Computed values

Compound  Space group  Theory  Remark  E_form [eV/atom]
BaSbAuTe3  P21/m  LDA  doubtful: it includes the strain energy of another functional's geometry  -0.62
Fe5Sn  Cmmm  PET-OMat-S (machine-learned potential)  -  0.09